Computed values

Calculations on the reaction O-H* + Hf(MeCp)2Me(OMe) → O-Hf(MeCp)2Me* + MeOH (Hf(MeCp)2Me(OMe) = methoxo(methyl)bis(methylcyclopentadienyl)hafnium) on TiN(111) surface with a full O monolayer at bulk-continuation N sites, one in three O present as O-H (1.62 nm² cell) with RPBE//r²SCAN+rVV10 (remark: not checked against measurements) yield a reaction energy (from the separated reactants to the adsorbed products) of 1.59 eV, a reaction energy (from the separated reactants to the separated products) of 1.83 eV, a reaction energy (from the separated reactants to the separated products, with the surface annealed) of 1.63 eV and a desorption energy of the gaseous product of 0.24 eV. Calculations on the reaction Hf(NMe2)4 → Hf(NMe2)3* + NMe2* (Hf(NMe2)4 = tetrakis(dimethylamido)hafnium) at a full inhibitor layer of aniline (bound by aniline + OH* → C6H6N* + H2O; 4.6 per nm²), less one molecule per cell, on hydroxylated monoclinic HfO2(-111), with 2.3 terminal OH and 2.3 bridging OH per nm² (1.31 nm² cell, gas at 10 Pa) with transition-state theory on r²SCAN+rVV10 (remark: not checked against measurements; from a constrained structure, not a true saddle; the final products' energy is unknown; with estimated vibrations) yield a log10 of the net rate per site in s⁻¹, ignoring competing reactions (150 °C) of -48.8, a log10 of the net rate per site in s⁻¹, ignoring competing reactions (250 °C) of -41.1 and a log10 of the net rate per site in s⁻¹, ignoring competing reactions (350 °C) of -35.9.